First-principles data

[GGA-PBEsol] Ti3Ta2NbGe4 (space group Amm2), -1% biaxial strain in the (001) plane: cell volume per atom = 16 Å^3/atom
[rev-vdW-DF2] ZrSeS4 (space group P2/m): cell volume per atom = 22 Å^3/atom